Computed values

At the DFT (PBEsol) level, orthorhombic perovskite YScO3 (+1.5% [100] uniaxial strain) shows an energy at which optical absorption first reaches 10 per micrometre of 4.803 eV, an optical reflectance for 589 nm light of 15.21 %, a n(589 nm) of 2.278, a k (589 nm) of 0.000, a n(193 nm) of 2.560 and a k (193 nm) of 1.204. According to HSE06 hybrid DFT, CuCoS2 (space group P63/mmc) has a calculated band gap of 1.2 eV.